- H/Ge(001)-(2×1), H-covered everywhere but the reaction site, reaction GeH3CH3(g) → GeH2CH3* + H* (dissociative adsorption) at the two atoms of one dimer (bare Ge and bare Ge), 2.56 nm² supercell: transition-state theory on r²SCAN+rVV10 (remark: this method missed its lab check on barriers) log10 of the rate of crossing the barrier in s⁻¹ (from the gas at 1 Torr, per free site, 300 °C) 0.8, log10 of the rate of crossing the barrier in s⁻¹ (from the gas at 1 Torr, per free site, 400 °C) 1.0, log10 of the rate of crossing the barrier in s⁻¹ (from the gas at 1 Torr, per free site, 500 °C) 1.1, log10 of the rate constant of crossing the barrier in s⁻¹ (from the adsorbed state, 300 °C) 7.3, log10 of the rate constant of crossing the barrier in s⁻¹ (from the adsorbed state, 400 °C) 8.1, log10 of the rate constant of crossing the barrier in s⁻¹ (from the adsorbed state, 500 °C) 8.6
- low-cristobalite SiO2(101) with 4.9 single silanol groups per square nanometre, reaction O-Fe(C5H5)* + H2S → O-Fe(SH)* + CpH (co-reactant's ligand exchange; following O-H* + FeCp2 → O-Fe(C5H5)* + CpH; the grafted Fe is bonded to one O and one OH of the surface), 1.63 nm² supercell: transition-state theory on HSE06-D3(BJ)//r²SCAN+rVV10 (remark: r2SCAN+rVV10 missed its lab check on barriers; the products lie above the transition state) log10 of the rate of crossing the barrier in s⁻¹ (from the gas at 1 Torr, per free site, 100 °C) 2.5, log10 of the rate of crossing the barrier in s⁻¹ (from the gas at 1 Torr, per free site, 200 °C) 2.4, log10 of the rate of crossing the barrier in s⁻¹ (from the gas at 1 Torr, per free site, 300 °C) 2.4, log10 of the rate of crossing the barrier in s⁻¹ (from the gas at 1 Torr, per free site, 400 °C) 2.4, log10 of the rate constant of crossing the barrier in s⁻¹ (from the adsorbed state, 100 °C) 6.5, log10 of the rate constant of crossing the barrier in s⁻¹ (from the adsorbed state, 200 °C) 7.8
- clean InP(111)A-2×2, reaction CCl4(g) → CCl3* + Cl* (dissociative adsorption; CCl3 goes to the P atom and Cl to the In atom) at two bonded surface atoms (bare In and bare P), 1.80 nm² cell: transition-state theory on r²SCAN+rVV10 (remark: this method missed its lab check on barriers) log10 of the rate of crossing the barrier in s⁻¹ (from the gas at 1 Torr, per free site, 400 °C) 2.2, log10 of the rate of crossing the barrier in s⁻¹ (from the gas at 1 Torr, per free site, 550 °C) 2.4, log10 of the rate of crossing the barrier in s⁻¹ (from the gas at 1 Torr, per free site, 700 °C) 2.5, log10 of the rate constant of crossing the barrier in s⁻¹ (from the adsorbed state, 400 °C) 9.5, log10 of the rate constant of crossing the barrier in s⁻¹ (from the adsorbed state, 550 °C) 10.2, log10 of the rate constant of crossing the barrier in s⁻¹ (from the adsorbed state, 700 °C) 10.6
- clean Si(111)-2x2, adatom model, reaction GeH3CH3(g) → GeH2CH3* + H* (dissociative adsorption; GeH2CH3 goes to the Si rest atom and H to the Si adatom) at an adatom and the nearest rest atom (bare Si and bare Si), 1.54 nm² supercell: transition-state theory on rev-vdW-DF2//r²SCAN+rVV10 (remark: r2SCAN+rVV10 missed its lab check on barriers) log10 of the rate of crossing the barrier in s⁻¹ (from the gas at 1 Torr, per free site, 400 °C) -1.1, log10 of the rate of crossing the barrier in s⁻¹ (from the gas at 1 Torr, per free site, 600 °C) -0.3, log10 of the rate of crossing the barrier in s⁻¹ (from the gas at 1 Torr, per free site, 800 °C) 0.2, log10 of the rate of crossing the barrier in s⁻¹ (from the gas at 1 Torr, per free site, 1000 °C) 0.6, log10 of the rate constant of crossing the barrier in s⁻¹ (from the adsorbed state, 400 °C) 6.6, log10 of the rate constant of crossing the barrier in s⁻¹ (from the adsorbed state, 600 °C) 7.7
- OH-terminated anatase TiO2(001) with 4.7 terminal OH groups per nm², reaction O-H* + GaMe3 → O-GaMe2* + CH4 (first ligand exchange), 1.28 nm² supercell: transition-state theory on RPBE//r²SCAN+rVV10 (remark: r2SCAN+rVV10 missed its lab check on barriers) log10 of the rate of crossing the barrier in s⁻¹ (from the gas at 1 Torr, per free site, 100 °C) -7.9, log10 of the rate of crossing the barrier in s⁻¹ (from the gas at 1 Torr, per free site, 200 °C) -6.4, log10 of the rate of crossing the barrier in s⁻¹ (from the gas at 1 Torr, per free site, 300 °C) -5.4, log10 of the rate of crossing the barrier in s⁻¹ (from the gas at 1 Torr, per free site, 400 °C) -4.7
- hydroxylated m-HfO2(001) slab carrying 7.6 bridging OH groups per square nanometre, reaction O-AlMe2* + H2O → O-AlMe(OH)* + CH4 (co-reactant's ligand exchange; following O-H* + AlMe3 → O-AlMe2* + CH4; the grafted Al is bonded to two O and one OH of the surface), cell area 1.06 nm²: transition-state theory on rev-vdW-DF2//r²SCAN+rVV10 (remark: r2SCAN+rVV10 missed its lab check on barriers; the barrier may be largely the molecule's release from another site) log10 of the rate of crossing the barrier in s⁻¹ (from the gas at 1 Torr, per free site, 200 °C) 0.8, log10 of the rate of crossing the barrier in s⁻¹ (from the gas at 1 Torr, per free site, 300 °C) 0.9, log10 of the rate of crossing the barrier in s⁻¹ (from the gas at 1 Torr, per free site, 400 °C) 1.0, log10 of the rate constant of crossing the barrier in s⁻¹ (from the adsorbed state, 100 °C) 0.1, log10 of the rate constant of crossing the barrier in s⁻¹ (from the adsorbed state, 200 °C) 2.8, log10 of the rate constant of crossing the barrier in s⁻¹ (from the adsorbed state, 300 °C) 4.6
- clean GaAs(111)A-2×2, reaction AsH3(g) → AsH2* + H* (dissociative adsorption; AsH2 goes to the Ga atom and H to the As atom) at two bonded surface atoms (bare Ga and bare As), 1.66 nm² cell: transition-state theory on ωB97M-V//r²SCAN+rVV10 (remark: r2SCAN+rVV10 missed its lab check on barriers) log10 of the rate of crossing the barrier in s⁻¹ (from the gas at 1 Torr, per free site, 400 °C) -4.9, log10 of the rate of crossing the barrier in s⁻¹ (from the gas at 1 Torr, per free site, 550 °C) -3.5, log10 of the rate of crossing the barrier in s⁻¹ (from the gas at 1 Torr, per free site, 700 °C) -2.5, log10 of the rate constant of crossing the barrier in s⁻¹ (from the adsorbed state, 400 °C) 2.4, log10 of the rate constant of crossing the barrier in s⁻¹ (from the adsorbed state, 550 °C) 4.1, log10 of the rate constant of crossing the barrier in s⁻¹ (from the adsorbed state, 700 °C) 5.4
- a-Si3N4 surface model with 4.3 NH2 sites and 4.3 NH sites per nm², etch step (*N)2Si(OH)2 + H2O(g) → (*N)Si(OH)3 + *NH (H2O breaking the Si-N back bond; once the site has reacted with 1 H2O), at the Si atom initially bonded to two O (1.65, 1.66 Å) and two N (1.74, 1.74 Å), 1.74 Å bond cleaved, 1.16 nm² surface cell: transition-state theory on HSE06-D3(BJ)//r²SCAN+rVV10 (remark: r2SCAN+rVV10 missed its lab check on barriers; its edge-sharing tetrahedra may be unusually reactive; one patch of a glass that a learned potential made; one site of one small amorphous model; the surface is metastable, as it has a lower form) log10 of the rate of crossing the barrier in s⁻¹ (from the gas at 1 Torr, per free site, 25 °C) -13.3, log10 of the rate of crossing the barrier in s⁻¹ (from the gas at 1 Torr, per free site, 250 °C) -6.8, log10 of the rate of crossing the barrier in s⁻¹ (from the gas at 1 Torr, per free site, 600 °C) -3.3, log10 of the rate constant of crossing the barrier in s⁻¹ (from the adsorbed state, 25 °C) -13.1, log10 of the rate constant of crossing the barrier in s⁻¹ (from the adsorbed state, 250 °C) -2.0, log10 of the rate constant of crossing the barrier in s⁻¹ (from the adsorbed state, 600 °C) 4.0